Simulation summary

We ran DFT (PBE) on LaLi$_{3}$As$_{2}$ (space group P$\bar{3}$m1, no. 164) and found that its average volume per atom is 19 Å³/atom.
When cesium hexafluoroantimonate (CsSbF$_{6}$) (space group R$\bar{3}$, no. 148) is calculated with PBE0, the average volume per atom is 29 Å³/atom.
When NiRaO$_{3}$ (space group P6$_{3}$/mmc, no. 194) is calculated with r2SCAN meta-GGA, the average volume per atom is 14 Å³/atom.
We ran DD-r2SCANH with spin-orbit coupling on Rb$_{5}$LuO$_{8}$ (space group I$\bar{4}$, no. 82) and found that its offset of the lowest direct gap above the band gap computed with DD-r²SCANH is 0.11 eV.